Computed values

r2SCAN run on Nd3Ni6Ga2 [Im-3m, #229] finished: occupation n_5d per Nd atom = 2.5, normalized first moment of the occupied Nd 5d projected density of states about EF = -2.43 eV, occupation n_3d per Ni atom = 8.9, normalized first moment of the occupied Ni 3d projected density of states about EF = -1.96 eV, occupation n_4s per Ga atom = 1.2, normalized first moment of the occupied Ga 4s projected density of states about EF = -7.22 eV
r²SCAN+rVV10 run on C12H6N4O2Zn [Pc] finished: occupation n_2p per N atom = 3.3, DOS-weighted average of E − E_VBM over occupied N 2p states = -4.98 eV, occupation n_1s per H atom = 0.7, DOS-weighted average of E − E_VBM over occupied H 1s states = -6.10 eV
r2SCAN run on LaYNi4Sn2 [P-6m2, #187] finished: occupation n_3d per Ni atom = 8.9, normalized first moment of the occupied Ni 3d projected density of states about EF = -1.77 eV, occupation n_5s per Sn atom = 1.3, normalized first moment of the occupied Sn 5s projected density of states about EF = -8.32 eV, occupation n_5p per Sn atom = 3.1, normalized first moment of the occupied Sn 5p projected density of states about EF = -3.22 eV
r2SCAN run on SrZnIn3 [Cmcm] finished: occupation n_3d per Zn atom = 10, normalized first moment of the occupied Zn 3d projected density of states about EF = -7.65 eV, occupation n_5s per In atom = 1.2, normalized first moment of the occupied In 5s projected density of states about EF = -5.67 eV, occupation n_5p per In atom = 2.5, normalized first moment of the occupied In 5p projected density of states about EF = -2.85 eV
r2SCAN run on Sc2Ni4AlSi3 [P-4m2, #115] finished: occupation n_3p per Si atom = 3.2, normalized first moment of the occupied Si 3p projected density of states about EF = -3.76 eV
r2SCAN run on Ac2MgZrO6 [P21/c, #14] finished: occupation n_2p per O atom = 4.9, DOS-weighted average of E − E_VBM over occupied O 2p states = -1.49 eV
r2SCAN run on Sc3MnIr4 [P4/mmm, #123] finished: occupation n_3d per Sc atom = 1.9, normalized first moment of the occupied Sc 3d projected density of states about EF = -2.82 eV, occupation n_3d per Mn atom = 5.5, normalized first moment of the occupied Mn 3d projected density of states about EF = -2.90 eV, occupation n_5d per Ir atom = 8.1, normalized first moment of the occupied Ir 5d projected density of states about EF = -2.92 eV
r2SCAN run on PrOs2 [P63/mmc] finished: occupation n_5d per Pr atom = 2.4, normalized first moment of the occupied Pr 5d projected density of states about EF = -2.69 eV, occupation n_5d per Os atom = 6.9, normalized first moment of the occupied Os 5d projected density of states about EF = -2.72 eV